{"formula": "V4C2PS", "sg": "P-6m2", "case": "(11-20) slab, 7.6 Å film", "xc": "PET-OMAD-S (machine-learned potential)", "surface energy γ [J/m²]": 2.42}
{"formula": "W5V4", "sg": "C2/m", "case": "(010) slab, 6.5 Å film", "xc": "hybrid DFT (HSE06)", "remark": "doubtful: it includes the strain energy of another functional's geometry", "surface energy γ [J/m²]": 3.51}
{"formula": "VW2Si6", "sg": "C222", "case": "(001) surface, 6.4 Å film", "xc": "DFT (PBEsol)", "surface energy γ [J/m²]": 2.41}
{"formula": "MoCs2OCl5", "sg": "I4mm", "case": "(100) slab, 14.3 Å film", "xc": "DFT (r2SCAN)", "surface energy γ [J/m²]": 0.12}
{"formula": "PtRh2Mn3", "sg": "P-3m1", "case": "(10-10) slab, 11.1 Å film", "xc": "PET-OMat-S (machine-learned potential)", "surface energy γ [J/m²]": 2.03}
{"formula": "Ag2Pd", "sg": "I4/mmm", "case": "(001) slab, 11.8 Å film", "xc": "DFT (PBEsol)", "surface energy γ [J/m²]": 1.17}
{"formula": "PdCs2TeO6", "sg": "P-3m1", "case": "(11-20) slab, 9.6 Å film", "xc": "vdW-DF2", "remark": "doubtful: it includes the strain energy of another functional's geometry", "surface energy γ [J/m²]": 0.39}
{"formula": "AlMo", "sg": "Fd-3m", "case": "(110) slab, 4.4 Å film", "xc": "EAM (force field)", "surface energy γ [J/m²]": 1.36}